First-principles data

α-cristobalite SiO2(101) surface with 4.9 Si-H groups per nm², tricarbonyl(trimethylenemethane)ruthenium adsorbed, 1.63 nm² of surface per supercell by r²SCAN+rVV10 → shortest distance from the molecule's H to the surface's H 2.33 Å, net Bader charge of the adsorbed molecule -0.01 e